DFT results

We ran PBE on a neutral W antisite on the Al site (site 4 of 5) in Al10 Mo1 W1 (P312, No. 149) (36 atoms per supercell) and found that its average nearest-neighbor outward relaxation at the defect site is 0.004 Å and its max. displacement of host atoms is 0.046 Å.